At the PBEsol level, SrNa2SeS [C2/m] shows a theoretical density of 3.163 g/cm3, a mean distance to the closest neighbouring atom of 2.826 Å, a lattice parameter a of 16.61 Å, a b lattice parameter of 4.494 Å, a c of 7.785 Å and a β (conventional cell) of 117.9 °.

At the mBEEF level, a neutral Sc-on-Ni antisite in ScZrNi2 [Fm-3m] (32-atom cell, from the pure elements) (remark: doubtful: it includes the strain energy of another functional's geometry) shows a defect formation enthalpy ΔHf of 2.6 eV.

According to LDA, α-ThSi2-type lanthanum digermanide has a density of states within about 0.4 eV of the Fermi energy of 0.401 states/eV per atom.

According to r²SCAN, a neutral Ti interstitial in TiNbAlN [P-6m2] (32-atom cell, from the pure elements) has a defect formation enthalpy ΔHf of 3.9 eV.

According to r²SCAN, In4Ga4SeSTe6 [#6] has a density of states within about 0.4 eV of the Fermi energy of 0.372 states/eV per atom.

According to BEEF-vdW, a neutral niobium-site vacancy (site 2 of 2) in HfTa3Nb2N6 [#156] (supercell of 48 atoms) has a density of states within about 0.4 eV of the Fermi energy of 0.283 states/eV per atom.

According to PBEsol, the (11-20) surface of CaLaAsSe [R3m] (8.6 Å film) has a valence band maximum below the vacuum level of 3.8 eV.

According to B3PW91, ordered Ge0.1875Si0.8125 [#25] has a theoretical largest Eg near the Fermi energy of 1.429 eV and a theoretical occupied-unoccupied gap of 1.429 eV.

According to r²SCAN, a tin atom occupying an indium lattice site in HfAu2In [#225] (site fraction 1/8) has a lattice parameter a of 6.744 Å, an average nearest-neighbor distance at the 8-coordinate dopant site of 2.962 Å and a relative variation of the volume per atom of 0.401 %.

At the PBEsol level, TaCo4 [I4/m] shows a density of states within about 0.4 eV of the Fermi energy of 1.340 states/eV per atom, a spin polarisation near the Fermi level of -19.51 % and a highest spin moment of any atom of 0.891 μB.

At the HSE06 level, a neutral tungsten-site vacancy in WCrB [#62] (24-atom supercell, elemental reference states) (remark: doubtful: it includes the strain energy of another functional's geometry) shows a defect formation enthalpy ΔHf of 3.5 eV.

According to HISS, a (11-20)-oriented film of IrRhZn4Si2 (slab thickness of about 8 Å) has a density of states within about 0.2 eV of the Fermi energy of 0.192 states/eV per atom.